S2 Sb1 (No. 12)
functional: r²SCAN+rVV10
hole mass 4° off the a-axis: 0.48 m_e
b-axis hole mass mh,b: 0.64 m_e
hole effective mass at 4° from the c* axis: 1.2 m_e